Simulation summary

Formula; Space group; System; Method; Remark; Result; experimental value
intermetallic Ti2Fe7; Fmmm; -; r2SCAN; doubtful; "density of states within about 0.2 eV of the Fermi level 0.636 states/eV per atom; spin polarisation near the Fermi level -25.36 %; largest spin moment on one atom 2.485 μB"; -
alpha-PbO2-type magnesium dihydride; -; -; PBEsol; -; elastic Debye temperature 721.6 K; -
lutetium copper selenide LuCu6Se8; Fm-3m; -; SevenNet-l3i5 (machine-learned potential); without LO-TO splitting; highest zone-center phonon frequency 200 cm⁻¹; -
chromium mononitride; P63/mmc; -; PBEsol; -; formation energy -0.76 eV per atom; CrN (NaCl type, Fm-3m): formation enthalpy = -118.1 kJ/mol
intermetallic Ta4Nb5; P-3m1; -; r2SCAN; -; volume 18.0 Å³ per atom; -
intermetallic Nb2Pb; I4/mmm; -; PBEsol; -; lowest optical phonon at the zone centre (negative if imaginary) 136.8 cm⁻¹; -
cadmium indium antimonide Cd6InSb; I4/mmm; -; HSE06; -; volume 24.3 Å³ per atom; -
1T-niobium disulphide; -; uniaxial [0001] strain of -1%; mBEEF; -; "density of states within about 0.2 eV of the Fermi level 0.605 states/eV per atom; mean Fermi velocity 4.482 10⁵ m/s"; -
cesium sodium lithium bromide Cs2NaLi2Br5; P1; uniaxial [100] strain of +3%; HSE06; -; calculated band gap 5.40 eV; -
intermetallic Ru8Ga; I4/mmm; -; PET-OMat-S (machine-learned potential); -; "elastic constant C44 166.1 GPa; Poisson's ratio (Hill average) 0.285; longitudinal speed of sound in a polycrystal 6.044 km/s; transverse speed of sound in a polycrystal 3.312 km/s; elastic Debye temperature 456.7 K"; -
D019 MoCo3; P63/mmc; uniaxial [1-100] strain of -1%; PBEsol; -; net magnetic moment 0.19 μB per atom; -
zinc vanadium manganese oxide Zn2V3MnO8; R-3m; (0001) plane strained biaxially by -1.5%; HSE06; -; net magnetic moment 0.71 μB per atom; -
Heusler VFe2Al; -; (001) plane strained biaxially by -1%; LDA; without LO-TO splitting; highest zone-center phonon frequency 406 cm⁻¹; -
mercury zinc telluride Hg3Zn4Te7; Cm; -; r2SCAN; -; volume 31.3 Å³ per atom; -
lanthanum monosilicate; C2/c; (001) plane strained biaxially by -3%; r2SCAN+SOC; doubtful; hole mass (harmonic mean over directions) 2.917 m_e; -
gallium antimonate; C2/m; shear strain of +1.5% between the [010] and [001] directions; PBEsol; doubtful; hole mass (harmonic mean over directions) 6.050 m_e; -
neptunium(IV) bromide; I41/amd; +2.25% biaxial (100) strain at constant perpendicular cell length; PBEsol; doubtful; calculated band gap 0.00 eV; -
C4H6Cl10Ge4; P-1; -; HSE06+D3; -; volume 20.7 Å³ per atom; -
indium aluminum antimonide In5AlSb6; Pm; -; PET-MAD-S 1.6 (machine-learned potential); -; bulk modulus 44 GPa; -
intermetallic ZrTi2W; P4/mmm; -; WC; -; "density of states within about 0.2 eV of the Fermi level 1.554 states/eV per atom; mean Fermi velocity 3.101 10⁵ m/s"; -
copper zinc tin sulfide; Fmm2; -; EV93; -; calculated band gap 0.41 eV; -
SrCaLa2Ag2Te6; Pm; -; PBEsol; -; formation energy -1.24 eV per atom; -
calcium copper oxide CaCuO2; Cmmm; -; HSE06; -; volume 11.8 Å³ per atom; -
intermetallic YPd2Sn2; I4/mmm; -; PET-MAD-S 1.6 (machine-learned potential); -; "shear modulus (Hill average) 15.78 GPa; Young's modulus (Hill average) 44.85 GPa; elastic constant C11 104.6 GPa; elastic constant C12 80.95 GPa; elastic constant C13 91.38 GPa; elastic constant C33 142.0 GPa"; -